1. O vacancy with 2 N replacing 2 neighboring O near the a-SiO$_2$/a-InGaZnO$_4$ interface (model 2), 1.2 Å into the amorphous InGaZnO4 from interface 1: HSE06 hybrid DFT (remark: one site in one model) total spin magnetic moment (q = +2) 2 μ_B, maximum Hirshfeld spin moment on a single atom (N), charge state +2 0.82 μ_B